DFT results

When an O atom (neighbours Ga at 1.91 Å (which has 4 O), Zn at 1.91 Å (4 O), In at 2.05 Å (3 O); 2.42 Å from the defect) at an O vacancy holding one H (charge 0; as H on metal; the missing O was bonded to 3 In and 1 Ga; nearest metals Ga at 1.9 Å, In at 2.3 Å, In at 2.5 Å, In at 2.8 Å and In at 2.9 Å) in a-InGaZnO$_4$ (low density, 5.53 g/cc) is calculated with LAK on r2SCAN geometries (remark: not checked against measurements; a learned potential made the glass; this form is never the stable one in HSE06), the ¹⁷O isotropic hyperfine coupling constant is -34.1 MHz, the smallest-magnitude principal value of the ¹⁷O hyperfine tensor is -20.9 MHz, the intermediate-magnitude principal value of the ¹⁷O hyperfine tensor is -21.4 MHz and the principal value of A(¹⁷O) with the largest magnitude is -60.1 MHz.